DFT results

- aqueous-phase [Cu(H2PO2)(H2O)5]+, octahedral, doublet, ligand bound by 1 O; ligand, in any protonation state: hypophosphite: B3LYP-D4/C-PCM with 12 explicit outer waters mean bond length from Cu to the ligand's O 1.988 Å, mean bond length from Cu to water 2.195 Å, number of hydrogen bonds donated to the outer waters 9, number of hydrogen bonds accepted from the outer waters 6